Calculated properties

Calculations on B₂PAs [#160] with GGA-PBEsol yield a static k value of 9.7. Calculations on ordered Hg₀.₂₅Zn₀.₇₅S [#156] with GGA-PBEsol (remark: doubtful) yield a static k value of 11.3. Calculations on rock-salt LiCl [Fm-3m] with GGA-PBEsol yield a static k value of 11.4. In experiments on it, the static permittivity is 11.05 (static). Calculations on MgS [#186] with GGA-PBEsol yield a static k value of 6.7. As measured, MgS (rock salt, Fm-3m) has a static permittivity of 11. With GGA-PBEsol, we obtain for δ-VPO₅ ([001] axis strained uniaxially by +1%) a static k value of 11.7. With GGA-PBEsol, we obtain for LaSF [P4/nmm] (+0.5% biaxial strain in the (001) plane) a static k value of 17.6. With GGA-PBEsol, we obtain for alpha-alane (AlH₃) a static k value of 12.6. With GGA-PBEsol, we obtain for RbAg₂PS₄ [#121] a static k value of 9.6. Calculations on Rb₂SiH₆ [#225] with GGA-PBEsol yield a static k value of 5.9. With GGA-PBEsol, we obtain for Ba₂SrS₃ [#164] a static k value of 13.6. Calculations on ScIn₃AlN₅ [#160] with r²SCAN+D3(BJ)-ATM (remark: doubtful) yield a static k value of 12.0. Calculations on LiHg₂GaSe₄ [#82] with GGA-PBEsol (remark: doubtful) yield a static k value of 15.7.